First-principles data

r²SCAN run on Nb3Si in I-4 finished: elastic constant (C11) = 240 GPa, elastic constant (C12) = 170 GPa, elastic constant (C13) = 135 GPa, elastic constant (C33) = 311 GPa, elastic constant (C44) = 72.2 GPa, elastic constant (C66) = 97.7 GPa
r²SCAN run on Ca6PdIn3 in P21/m finished: plasma frequency = 1.56 eV, rms Fermi velocity = 2.45 ×10⁵ m/s, resistivity times mean free path = 54.4 ×10⁻¹⁶ Ω m², lowest plasma frequency = 1.11 eV, highest plasma frequency = 2.07 eV, resistivity times mean free path along best axis = 33.6 ×10⁻¹⁶ Ω m²
r²SCAN+rVV10 run on Y₄GeSb₂Se in P2/m finished: interband ε2 (0.5 eV) = 23, interband ε2 (0.75 eV) = 13, interband ε2 (1 eV) = 13, interband ε2 (1.25 eV) = 13, interband ε2 (1.5 eV) = 11, interband ε2 (2 eV) = 11
r²SCAN run on YNi₅P₃ (yttrium nickel phosphide) in Cmcm finished: volume = 13 Å³ per atom
r²SCAN run on Ba2Ir3Al9 in C2/c finished: mean Bader basin volume (Ba) = 23.3 Å³, mean Bader basin volume (Ir) = 37.7 Å³, mean Bader basin volume (Al) = 11.3 Å³
r²SCAN run on CaNiAu intermetallic in Imma finished: elastic constant (C11) = 123 GPa, elastic constant (C12) = 69.8 GPa, elastic constant (C13) = 90.8 GPa, elastic constant (C22) = 159 GPa, elastic constant (C23) = 74.5 GPa, elastic constant (C33) = 139 GPa
r²SCAN run on YRhIrSi₂ (yttrium rhodium iridium silicide) in I4̄m2 finished: states at Fermi level with spin-orbit coupling = 0.38 per eV per atom, cohesive energy with spin-orbit coupling = 6.19 eV/atom
r²SCAN+rVV10 run on RbYZnBr₆ (rubidium yttrium zinc bromide) in P312 finished: electron density of states mass = 0.71 m_e, effective density of conduction states at 300 K = 1.5e+19 per cm³, distance to the next conduction band = 1.18 eV, hole mass = 4.9 m_e, hole density of states mass = 7.9 m_e, effective density of valence states at 300 K = 5.6e+20 per cm³